Formula	Space group	Method	Result
Ba3PaF10	Cmcm	HSE06 hybrid DFT	calculated band gap 3.25 eV
HgP2	P21/c	r2SCAN meta-GGA	effective mass of electrons along the ab-plane normal 0.16 m_e; electron mass parallel to the a-axis 0.25 m_e; electron effective mass along the b axis 0.29 m_e
Tl2AcSbS4	Imma, #74	r2SCAN+rVV10	average volume per atom 27.9 Å³/atom
LaIrSi	P21/c, #14	r2SCAN meta-GGA	ρ × λ (worst axis) 42.1 ×10⁻¹⁶ Ω m²